First-principles data

## rhombohedral DyNaSeS (R3m)
r2SCAN results
in-plane (ab) hole effective mass: 0.60 m0
hole effective mass along the c axis: 4.3 m0

## orthorhombic Mn₂BaO₃ (Immm)
r²SCAN+U results
effective hole mass parallel to b: 0.64 m0
hole effective mass along the a axis: 5.1 m0
hole effective mass along the c axis: 13 m0